1. hydroxylated monoclinic HfO2(-111), with 2.3 terminal OH and 2.3 bridging OH per nm², surface Hf atom (bonded to 6 O, and to O of the adsorbate; 1.8 Å below the adsorbate-free surface's top heavy atom) beside the adsorbed product of the step O-SiH2(NEt2)* + H2O → O-SiH2(OH)* + HNEt2 (earlier: SiH2(NEt2)2 binds at O-H and loses NEt2 as HNEt2), coverage 0.76 per nm²: PBEsol ΔSCF on r²SCAN+rVV10 geometries (remark: its lab check passed, but had no case like this; its calibration, in a metal, may not carry over; the product may have lower forms; less sure for a transition metal in a compound) core-level Hf 4f7/2 binding energy (from the vacuum level of the adsorbate-free surface, calibrated to one measured line) 21.12 eV
2. α-cristobalite SiO2(101) surface with 2.4 OSi(CH3)3 and 2.4 OH groups per nm², Hf atom (in a molecule with no bond to the surface; bonded to 3 N and 5 C) of intact adsorbed HfCp(NMe2)3, adsorption density 0.61 nm⁻²: HSE06 ΔSCF on r²SCAN+rVV10 geometries (remark: its lab check passed, but had no case like this; one of several forms of this termination; its calibration, in a metal, may not carry over; less sure for a transition metal in a compound) core-level Hf 4f7/2 binding energy (from the vacuum level of the adsorbate-free surface, calibrated to one measured line) 19.68 eV
3. amorphous Al2O3 surface at a coverage of 7.2 OH per nm², Hf atom (bonded to 4 O, and to 2 O of the surface) of intact adsorbed Hf(OtBu)4, adsorption density 0.45 nm⁻²: PBEsol ΔSCF on r²SCAN+rVV10 geometries (remark: its lab check passed, but had no case like this; one small patch, and a learned potential made the glass; the surface is metastable, as it has a lower form; partly dissociated, with a bond stretched by over 18%; its calibration, in a metal, may not carry over; a bond of the surface opens; less sure for a transition metal in a compound) core-level Hf 4f7/2 binding energy (from the vacuum level of the adsorbate-free surface, calibrated to one measured line) 21.15 eV
4. NH2-, OH- and NH-terminated amorphous Si2N2O (1.7, 3.4 and 3.4 per nm², respectively), Hf atom (bonded to 4 F, and to 2 N of the surface) of intact adsorbed HfF4, adsorption density 0.85 nm⁻²: r²SCAN ΔSCF on r²SCAN+rVV10 geometries (remark: its lab check passed, but had no case like this; one small patch, and a learned potential made the glass; the surface is metastable, as it has a lower form; its calibration, in a metal, may not carry over; less sure for a transition metal in a compound) core-level Hf 4f7/2 binding energy (from the vacuum level of the adsorbate-free surface, calibrated to one measured line) 22.28 eV